Computed values

amorphous InGaZnO₄ (a-InGaZnO₄), O atom (bonded to 1 In, 2 Ga and 1 Zn; 3.80 Å from the defect) at an O vacancy holding one H (charge +1; as H on metal; the missing O was bonded to 1 In, 1 Ga and 1 Zn; nearest metals In at 1.9 Å, Ga at 2.3 Å, Zn at 2.4 Å, In at 2.8 Å and In at 3.4 Å); r²SCAN (remark: not checked against measurements; a learned potential made the glass; without the cell's charged background, about 0.2 eV higher per unit of positive charge; with the core hole its sign may differ); initial-state O 1s core-level binding energy shift relative to the O average in the defect-free film: 0.09 eV; initial-state oxygen 1s core-electron binding energy minus that of the same atom without the defect: -0.09 eV